Calculated properties

CePt2Ge2 (space group P4/nmm)
functional: r²SCAN
number of electrons in occupied 4s states per Ge atom: 1.4
germanium 4s band centre (filled states only, Fermi level at zero): -9.33 eV
number of electrons in occupied 4p states per Ge atom: 2.8
germanium 4p band centre (filled states only, Fermi level at zero): -3.88 eV